| Crystal | Space group | Functional | Remark | top zone-centre optical mode [1/cm] |
|---|---|---|---|---|
| tetragonal CHgNiRh2 | P4/mmm, No. 123 | HSE06 hybrid DFT | without LO-TO splitting | 318 |